crystal & space group & system & functional & remark & result \\
\hline
Ir(111), with a quarter layer of O in fcc hollows (2×2) & - & surface O atom (bonded to Ir, and to Si of the adsorbate; 0.8 Å above the adsorbate-free surface's top heavy atom) beside reacted SiMe2Cl2 (split into C2H6ClSi (on Ir and O) and Cl (on Ir)), coverage 0.98 per nm² & r2SCAN ΔSCF on r2SCAN+rVV10 geometries & its lab check passed, but had no case like this; other products may be lower & O 1s BE (vs. E_F, one-point calibration to experiment) 529.51 eV \\
reaction Al(EtCp)Cl* → AlCl* + (EtCp)* on Al/Ru-terminated RuAl(110) & - & - & RPBE//rev-vdW-DF2 & this method puts whole depositions too far uphill; an adsorbate's ring lies on the surface, and has nearly left its metal & energy change of the surface reaction, each species adsorbed on its own -0.47 eV \\
amorphous-phase Hf2Si2O5N2 & - & reaction Si-O + HBr → Si-Br + H-O of one molecule with one Si-O bond, at one 1.67 Å bond picked as typical, with the attacked Si bonded to 2 O and 2 N, and the leaving O to 2 Si at an angle of 129° to the bond & r2SCAN+rVV10 & not checked against measurements; a learned potential made the glass; other bonds change too; the search is unsure in glasses with a metal & relative energy ΔE of the reactant complex (free gas + empty glass = 0) 1.93 eV \\
SiH2Cl2 adsorbed on Ru/Si-terminated CsCl-type RuSi(110) precovered with 6.2 CO per nm² & - & 0.97 nm² cell & RPBE//rev-vdW-DF2 & the same calculation in rev-vdW-DF2 missed its lab check on clean surfaces; an adsorbed state may be short-lived; it may split as it lands & adsorption energy penalty vs. the clean surface (positive = weaker binding) 1.09 eV \\
N_O defect near the interface of SiO2 with the polar faces of GaN & - & 2.0 Å into the amorphous SiO2 from interface 2, the N face, (000-1), of GaN against SiO2, at a site bonded to 1 Ga + 1 Si & HSE06 & one site in one model & total spin magnetic moment (q = +2) 1 μ_B; shortest bond length of the N atom, to O, charge state +2 1.330 angstrom; IAO atomic charge of N for the defect in charge state +2 -0.29 e; largest atomic Hirshfeld spin population, on N, charge state +2 0.57 μ_B \\
silicon-I & - & lithium substitutional (LiSi), charge -1, 2 unpaired electrons & HSE06 (partly with r2SCAN force constants) + T-matrix & not checked against measurements; leaves out scattering by the defect's spin or reorientation; rough, as its electronic state depends on the k-points; rough, as an atom is too loosely held to be harmonic & first (lowest) phonon-scattering resonance frequency, from phase shifts, whether sharp or broad 0.93 THz \\
H-terminated Si0.5Ge0.5(100)-(2×1) (one H per dimer atom) after adsorption of 19.6 O atoms/nm² & - & 1.23 nm² cell & r2SCAN+rVV10 & a rebuilt layer, which a real surface needn't reach; one random arrangement of the alloy & mean Bader charge before modification of surface Ge bonded to 1 O of the added atoms -0.03 e; mean net atomic charge (Bader) after modification, surface Ge with 1 added O neighbors 1.02 e; mean length of the intact back bonds to Ge, Si before the modification (surface Ge bonded to 1 O of the added atoms) 2.422 Å; mean length of the intact back bonds to Ge, Si after the modification (surface Ge bonded to 1 O of the added atoms) 2.434 Å \\
gas-phase oxidative-addition pathway from NiCl2 + CH4 to NiH(CH3)Cl2 & - & - & ωB97M-V//ωB97X-D3(BJ) & this method missed its lab check on activation energies & Δ‡H at 298 K (triplet PES, referenced to separated reactants) 281.4 kJ mol⁻¹ \\
hexagonal La2O3(0001) hydroxylated to 10.0 OH groups/nm² & - & C atom (in C4H13N2OZr; bonded to 3 H and N; one of 4 alike) of the adsorbed product of the step O-Zr(NMe2)3* + H2O → O-Zr(NMe2)2(OH)* + HNMe2 (earlier: Zr(NMe2)4 binds at O-H and loses NMe2 as HNMe2), coverage 0.83 per nm² & HSE06 ΔSCF on r2SCAN+rVV10 geometries & its lab check passed, but had no case like this; one of several forms of this termination; the surface is metastable, as it has a lower form; the product may have lower forms; a little less sure, as it converged slowly & E_B(C 1s) (adsorbate-free surface E_vac = 0, calibrated to one experimental line) 289.18 eV \\
cubic yttrium oxide & Ia-3 & cobalt dopant on an yttrium site (CoY), on the Y site with 6 O neighbours at a mean 2.28 Å, net spin 4 μB at charge 0 and 3 μB at charge -1 & DD-r2SCAN & such values missed their lab check & full width at half maximum of the emission band at 0 K for electron capture at charge 0 0.63 eV \\
unpassivated In0.5Ga0.5As(110) surface & - & etch step *InCl2 + Cl2(g) → *InCl2-Cl + Cl (on 1 As and 1 In), where Cl is shared with In (Cl2 splitting its Cl-Cl bond; once the site has reacted with 2 Cl2), 1.46 nm² cell & RPBE//r2SCAN+rVV10 & not checked against measurements; a surface atom is also pulled from its site; the alloy is an ordered stand-in; the reacting atom has left the lattice & ΔE from the separated reactants to the product -1.47 eV \\
gaseous InH2(AsH3) & - & name: (arsine)dihydridoindium & G0W0@ωB97X-D3(BJ)//ωB97X-D3(BJ) & not checked against measurements & ionisation energy of occupied level 1, counted from the highest, degenerate levels grouped 6.8 eV; ionisation energy of occupied level 2, counted from the highest, degenerate levels grouped 9.8 eV; ionisation energy of occupied level 3, counted from the highest, degenerate levels grouped 10.2 eV; ionisation energy of occupied level 4, counted from the highest, degenerate levels grouped 10.6 eV; ionisation energy of occupied level 5, counted from the highest, degenerate levels grouped 10.8 eV; ionisation energy of occupied level 6, counted from the highest, degenerate levels grouped 13.8 eV \\
wurtzite gallium nitride & - & iron dopant on a gallium site neighboring an arsenic dopant on a nitrogen site (FeGa–AsN), charge -1, spin 2, about C1 symmetry, nucleus: Ga with 4 N at 1.90 to 1.96 Å, 3.23 Å from the atom with the most spin & HSE06 & the isotropic part lacks core polarization & isotropic hyperfine parameter a(⁶⁹Ga) 11.9 MHz; dipolar hyperfine coupling T(⁶⁹Ga) (A∥ = A_iso + 2T) 0.80 MHz \\
SiH3/NiSi(111) adsorption system (Ni/Si-terminated, 8.6 CO/nm² preadsorbed) & - & 1.16 nm² cell & optB88-vdW//rev-vdW-DF2 & the same calculation in rev-vdW-DF2 missed its lab check on clean surfaces; the surface itself rearranges; the layer rearranges into a higher form than its reference, and a lower one may exist & ΔE_form (ref. SiH4(g) and H2(g)) -0.43 eV; adsorption energy penalty vs. the clean surface (positive = weaker binding) 0.46 eV \\
initially clean m-ZrO2(001) after O → 2 Cl exchange at 0.9 O/nm² (rearranged structure) & - & 1.07 nm² cell & r2SCAN+rVV10 & from a provisional projection & average Cl–Zr ICOHP of added Cl bonded to 2 Zr -2.94 eV; ICOBI-derived mean bond order of Cl–Zr bonds formed by added Cl having 2 Zr in the first coordination shell 0.44 \\
titanium dioxide & P42/mnm & (101) cleavage, rutile-type structure, cut between atomic planes 0.97 Å apart, with O outermost on both sides, reconstructed in a cell of 5.46 × 9.19 Å & r²SCAN & not checked against measurements; may depend on the slab's thickness & relaxed W_sep (two-surface total, lowest-energy r2SCAN geometry found) 1.612 J m-2 \\
zircon-type ZrSiO4 & - & hydrogen interstitial neighboring a lanthanum dopant on a zirconium site (H(i)–La(Zr)), charge +2, spin 1, about C1 symmetry, nucleus: O with 1 Si at 1.64 Å and 1 Zr at 2.09 Å, 6.8 Å from the atom with the most spin & HSE06 & the defect's images may have set the spin's place & ¹⁷O HFC principal value A_ii (lowest in magnitude) 9.10 MHz; ¹⁷O principal hyperfine coupling constant (middle by magnitude) 9.62 MHz; oxygen-17 hyperfine interaction tensor eigenvalue farthest from zero -118 MHz; core contribution to the ¹⁷O Fermi contact term 35.8 MHz \\
net reaction MoCl4(gas) + 2 BH3(gas) → Mo(solid) + 2 BHCl2(gas) + 2 H2(gas) & - & - & r2SCAN+rVV10//rev-vdW-DF2 & this method missed its lab check, putting depositions too far uphill & reaction energy without zero-point or thermal corrections -2.72 eV; thermodynamic driving force as ΔG of reaction at 200 °C, each gas at 1 bar -3.19 eV; thermodynamic driving force as ΔG of reaction at 300 °C, each gas at 1 bar -3.27 eV; thermodynamic driving force as ΔG of reaction at 400 °C, each gas at 1 bar -3.35 eV \\
barium fluoride & Fm-3m & fluorite-type structure, in shear on (001) along [100], other stresses relaxed & r²SCAN & past the first instability in r2SCAN & strain perpendicular to the slip plane at a shear strain of 31.5% 4.1 %; strain perpendicular to the slip plane at a shear strain of 35% 5.3 %; strain perpendicular to the slip plane at a shear strain of 38.5% 6.4 %; strain perpendicular to the slip plane at a shear strain of 42% 7.5 %; strain perpendicular to the slip plane at a shear strain of 45.5% 8.3 % \\
pristine Rh(111) & - & ordered monolayer of the phosphonic acid C8H19O3P (R-PO(OH)2 → RPO3* + H2, R = octyl), 4.6 molecules per nm², 2 per cell & rev-vdW-DF2 & this kind of calculation missed its lab check; such changes were mostly too negative & ΔΦ -1.17 eV \\
cubic diamond (carbon) & - & vanadium substitutional, charge -1, spin 1, about Td symmetry, nucleus: C with 4 C at 1.52 to 1.54 Å, 5.06 Å from the atom with the most spin, mean of 12 alike & r2SCAN on HSE06 geometries & in a test radical the isotropic part was over 25% off the all-electron value & isotropic HFCC for ¹³C 1.00 MHz; ¹³C anisotropic hyperfine parameter b (A∥ = a + 2b) 0.10 MHz \\
In-Zn-O in the amorphous phase (In:Zn at. ratio 5:1) & - & O atom (bonded to 4 In; 3.92 Å from the defect) at an O vacancy (charge +2; the missing O was bonded to 4 In; nearest metals In at 2.3 Å, In at 2.7 Å, In at 2.7 Å, In at 2.9 Å and In at 3.5 Å) & HSE06 on r2SCAN geometries & such values missed their lab check; a learned potential made the glass; includes a lasting rearrangement of the glass & C_Q(¹⁷O) -2.36 MHz \\
InGaZnO4 (R3m) with Ti on 4% of the In sites (4.9×10²⁰ cm⁻³) & - & crystal with Ga and Zn in separate layers, periodic array of neutral dopants, at the undoped r2SCAN lattice, no spin-orbit coupling & TASK on r2SCAN geometries & not checked against measurements; dopant states pin the Fermi level, so the carrier count is an estimate & first moment of the lowest Ti d conduction-band level above the VBM 3.35 eV; bottom of the lowest Ti d level in the conduction band, above the valence band edge 3.29 eV; lowest CB-resonant Ti d band top above the valence-band top 3.35 eV; filling fraction of the lowest-lying Ti d state in the conduction band 10 %; localization on Ti of the lowest Ti d level in the CB 80 % \\
AbbA BcA-stacked parallel MgBr2-on-GaSe heterobilayer & - & sites lettered from the bottom, anions in capitals, strained to a common lattice & LDA & not checked against measurements & interlayer distance between facing atomic planes 3.165 angstrom; ΔV (top vacuum − bottom vacuum) 123.3 mV; wavenumber of the rigid-layer shear mode 13.9 cm-1; ω_LBM (rigid layers) 28.4 cm-1 \\